First-principles data

crystal	method	remark	result
Ga0.25Al0.75N/Ga0.9375In0.0625N heterojunction, strained to GaN (0001)	HSE06 with spin–orbit coupling	-	CBO (Ga0.9375In0.0625N − Ga0.25Al0.75N) -1.076 eV; calculated bandgap of Ga0.25Al0.75N 4.544 eV; calculated bandgap of Ga0.9375In0.0625N 2.962 eV
ZnS(110) [F-43m]/Ga2AsP(100) [P-4m2] [zincblende (110)] stack	r²SCAN+rVV10	not checked against measurements	VBO (ZnS − Ga2AsP) -1.13 eV; CBO (ZnS − Ga2AsP) 0.19 eV